Simulation summary

| Formula | Space group | Theory | Remark | Result |
|---|---|---|---|---|
| TlCuCd2Sb2Se2S4 | I-42m | DFT-r2SCAN | - | density ρ 5.38 g/cc; formation energy ΔE_cp relative to the most competing phases 21 meV/atom; cohesive energy per atom 3.00 eV per atom |
| C2MoTi2 | C2/m | DFT-r2SCAN | - | theoretical band-gap energy 0.00 eV |
| Pt4InBiTe2 | P-6m2 | DFT-r2SCAN | - | V/N 21.7 Å^3/atom |
| BaHg | Pm-3m | r2SCAN+rVV10 | - | E_form -0.60 eV per atom |
| silica | P4_122 | DFT-r2SCAN | - | magnetic moment per atom 0.00 μB per atom |
| lanthanum tantalate | P2_1/c | DFT-r2SCAN | - | density ρ 7.78 g/cc; formation energy ΔE_cp relative to the most competing phases 6 meV/atom; cohesive energy per atom 7.39 eV per atom |
| Hg4SSe3(230) slab | Pmn2_1 | r2SCAN+rVV10 | perhaps lowered by a distortion | surface energy 0.25 J m-2 |
| Cs2AuPO4 | Cc | DFT-r2SCAN | - | E_form -1.93 eV per atom |
| NaLiTiOF4 | Pnma | r2SCAN+rVV10 | - | E_form -3.33 eV per atom |
| C18Fe12Y11 | I-43m | DFT-r2SCAN | - | shear modulus G 93 GPa; tensile modulus 232 GPa |
| Al6Ga6La4Ni | Im-3m | a learned potential, quasi-harmonic to first order, on a structure that the potential relaxed and DFT didn't | - | α_c (300 K, MLIP) 14.6 ×10⁻⁶ K⁻¹ |
| CaMn2Al2 | I4/mmm | revTPSS | - | E_form 0.09 eV per atom |
| AsMnNa | P4/nmm | DFT-HSE06 | - | theoretical minimum direct band gap 1.85 eV |
| La4Gd4Cu4ZrTiO20 | P-1 | r2SCAN+U, with HSE06's ε∞ | - | low-frequency dielectric constant 26.4 |
| B6Mg4O12Te(310) slab | I-43m | DFT-r2SCAN | may be polar | surface energy 1.18 J m-2 |
| Li5Sc4NbRh4CdSn5 | I-4 | r2SCANh | - | low-frequency dielectric constant 28.7 |